| crystal | case | method | remark | result |
|---|---|---|---|---|
| germanium-alloyed rutile TiO2 containing 1 Ge in place of Ti per 8 formula units | (110) film clamped to the lattice of SnO2, space group P1, the ideal rutile cell's axes a ≤ b, single domain at 0 K and fixed strain | PBEsol | the same calculation in r2SCAN+rVV10 missed its lab check; for one orientation of the dopants; the cell is polar, so this may be a frozen ferroelectric's response; undoped rutile TiO2 comes out much too soft | mean zero-frequency dielectric permittivity ε(0) 90.6; zero-frequency dielectric constant for E ⊥ film plane 62.2; total (electronic + ionic) dielectric constant along a 69.1; static permittivity εb 56.8; static dielectric constant along c 146 |
| anatase polymorph of TiO2 doped substitutionally with 2 Ga (for Ti) and interstitially with 2 Li per 8 formula units | lowest-energy configuration found, relaxed to zero stress, space group P-1, parent anatase axes with a ≤ b, single domain at 0 K and constant strain | r²SCAN+rVV10 with PBEsol's Born charges and ε∞ | this method missed its lab check | mean zero-frequency dielectric permittivity ε(0) 51.1; total (electronic + ionic) dielectric constant along a 81.1; static permittivity εb 47.7; static dielectric constant along c 24.7 |
| tetragonal (P42/nmc) ZrO2 with Mo on 6.25% of the cation sites and compensating vacancies on 3.12% of the cation sites | stress-free, one quasi-random Zr29Mo2O64 cell | LDA | the same calculation in r2SCAN+rVV10 missed its lab check | direction-averaged clamped-strain static permittivity 39.7; ε_min^S (static, smallest principal value) 25.3; middle eigenvalue of the static dielectric tensor at fixed strain 43.2; ε_max^S (static, largest principal value) 50.6 |
| polar orthorhombic (Pca21) HfO2 with Mg on 6.25% of the cation sites and compensating vacancies on 3.12% of the O sites | (111) epitaxial film, +2% biaxial strain, alloy modeled by one Hf30Mg2O62 SQS | r²SCAN+rVV10 | not checked against measurements | direction-averaged clamped-strain static permittivity 23.7; clamped out-of-plane dielectric constant of the film (static) 23.8; ⟨ε∞⟩ 4.59; ε11^S (static, a = long axis) 20.3; static dielectric constant along b at fixed strain 24.7; εc at fixed strain (static, polar axis) 26.0 |